r2SCAN+rVV10 gives Mo(CO)6 adsorbed on TiN(111) with O occupying all sites of the next N layer (coverage 1.08 per nm², intact) (remark: an idealized termination) a shortest nonbonded O···Ti distance between adsorbate O and surface Ti of 3.49 Å.